Calculated properties

We ran r2SCAN on a Zn atom (bonded to 4 O; 3.07 Å from the defect) at interstitial H (charge -1; as a hydroxyl; nearest metals Zn at 2.5 Å, Ga at 2.8 Å, In at 2.8 Å, In at 3.0 Å and In at 3.0 Å) in amorphous In-Ga-Zn oxide (In:Ga:Zn = 2:1:1) (remark: such values missed their lab check; a learned potential made the glass; it may ionize in a larger cell; metals trap two of the electrons, and in HSE06 such forms are almost never as stable as charge +1) and found that its zinc-67 quadrupolar coupling C_Q is 25.3 MHz and its EFG asymmetry parameter η is 0.40.
We ran r2SCAN+rVV10 on rescaled r2SCAN geometries on one hydrogen atom captured by a single vacancy in Rh [Fm-3m, #225] (H next to 3 Rh) and found that its vacancy trapping energy of interstitial hydrogen neglecting zero-point energy (positive when trapping is favorable) is 0.51 eV and its trapping energy of interstitial hydrogen at the vacancy (positive if trapping is favourable, including r2SCAN zero-point energy) is 0.47 eV.
We ran HSE06 on vacancy-assisted diffusion of substitutional Ga on Si sites in diamond cubic Si [Fd-3m, #227] (path: the lowest for long-range travel, charge -1) (remark: the same calculation in r2SCAN missed its lab check) and found that its migration volume (positive if pressure raises the barrier) is -14.0 Å^3, its biaxial strain sensitivity of the activation energy for migration, (001) plane, tension positive, signed minimum over orientations is 106 meV/%, its rate of change of the diffusion barrier with equibiaxial tensile strain in the (001) plane, highest value over orientations is 111 meV/%, its (∂E_m/∂ε)_min over orientations, uniaxial stress along [110], tension positive is -18 meV/% and its maximum strain derivative of the migration barrier over orientations, uniaxial stress along [110] (tensile strain positive) is 122 meV/%.
When wurtzite Al0.75Sc0.25N doped with Si (6.25% of cation sites), charge-compensated by cation vacancies (2.08% of cation sites) ((0001) film at -2% biaxial strain, one quasi-random Al32Sc12Si3N48 cell, single domain) is calculated with r2SCAN+rVV10, the clamped-ion piezoelectric coefficient e33 is -0.61 C m⁻², the internal-strain contribution to the piezoelectric constant e33 is 2.30 C m⁻² and the unrelaxed-ion elastic constant C33 is 431 GPa.
When Ga-doped wurtzite Al0.75Sc0.25N with Ga on 16.7% of cation sites ((0001) film at +1% biaxial strain, one quasi-random Al28Sc12Ga8N48 cell, lowest unconstrained path found for polarization reversal in 48 formula units) is calculated with r2SCAN+rVV10, the V_TS per cation is 23.14 Å^3, the (c/a)_TS is 1.543 and the computed E_g (at the transition state) is 3.28 eV.
When the reaction butanal → C4H8O* (in which its C bonds to the surface's O) on hydroxylated monoclinic ZrO2 (-111) surface with a bridging OH density of 4.5 nm⁻² (1.33 nm² cell, gas at 10 Pa) is calculated with transition-state theory on ωB97M-V//r2SCAN+rVV10 (remark: r2SCAN+rVV10 missed its lab check on sticking probabilities; a higher saddle may lie on the way; includes a rearrangement of the surface; no saddle was found), the log10 of the one-way (forward) rate per site in s⁻¹ at 250 °C, with no reverse reaction is 4.4.
When an O atom (in ClMoO2; bonded to Mo; one of 2 alike) of the adsorbed product of the step O-H* + MoO2Cl2 → O-MoO2Cl* + HCl on (10-10) surface of AlN with one OH group bound to each outermost aluminum atom and one hydrogen atom to each outermost nitrogen atom (coverage 1.08 per nm²) is calculated with HSE06 ΔSCF on r2SCAN+rVV10 geometries (remark: not checked against measurements; the surface is metastable, as it has a lower form; the product may have lower forms), the E_B(O 1s) − E_B(O 1s, O bonded to Mo in MoO2Cl2 gas) is -2.66 eV.
When AlCl3-adsorbed slab of hydroxylated β-Ga2O3(010) with 5.8 terminal OH and 5.8 bridging OH per nm² (coverage 0.73 per nm², reacted: split into AlCl2 (on O) and Cl (on Ga), 1 Al-Cl bond opened) is calculated with rev-vdW-DF2//r2SCAN+rVV10 (remark: not checked against measurements; counts from the monomer, though the vapour can be largely dimers; other products may be lower), the E_ads for reactive adsorption from the gas phase (negative if exothermic) is -2.72 eV.
We ran PW6B95-D3(BJ)//ωB97X-D3(BJ) on the gas-phase formation of Al(OOH)Cl2 and HCl from AlCl3 and H2O2 by protonolysis and found that its Δ_rH(298 K) is 2.6 kJ/mol.
We ran PBEsol + SOC + Boltzmann transport on fcc-Ir(110) + 1 F adatom/cell (125 Å² surface cell) (remark: the same calculation in r2SCAN missed its lab check) and found that its fraction of drift momentum lost in surface scattering, 1 - p (0 if specular) is 0.507, its direction-averaged (ρ − ρ_bulk)·d per surface of a thick film is 3.73 μΩ cm nm, its (ρ_film − ρ_0)·t/2 for a thick film with two identical surfaces, j ∥ [1-10] is 2.88 μΩ cm nm, its (ρ_film − ρ_0)·t/2 for a thick film with two identical surfaces, j ∥ [001] is 4.58 μΩ cm nm, its diffuse scattering cross section per defect is 8.9 Å² and its increase in ρt over the clean surface, normalized to 1 defect per nm² is 0.65 μΩ cm nm.
When the reaction Hf* + F* + CH4(g) → Hf(CH3)* + HF(g) at a top Hf atom (originally bonded to 6 F) on HfOF2 (amorphous) (1.39 nm² cell) is calculated with RPBE//r2SCAN+rVV10 (remark: not checked against measurements; one site of one small amorphous model), the reaction energy of the ligand uptake step is 2.39 eV.
When the gas-phase dissociation ZnMe(SMe) → ZnMe + SMe is calculated with CCSD(T)//ωB97X-D3(BJ) (remark: not checked against measurements), the 0 K bond dissociation energy is 3.48 eV.